crystal & space group & theory & ΔE$_f$ [eV atom⁻¹] \\
\hline
Li2BaSnTe4 & I-42m & r2SCAN+rVV10 & -1.06 \\